Calculated properties

Crystal; System; Theory; Remark; Et − Ev (+2/+1), 4H-SiC [eV]
an O vacancy with added H and OH near the interface of nitrided SiO2 on the polar faces of 4H-SiC; 0.9 Å into the amorphous SiO2 from interface 1, the Si face, (0001), of 4H-SiC against nitrided SiO2; r2SCAN; "one site in one model; a metastable level in HSE06; a lower structure may be missing; its rebonding leaves an atom further out short of a bond; the defect moves or rebonds away from this site; the same calculation in HSE06 missed its lab check"; 1.88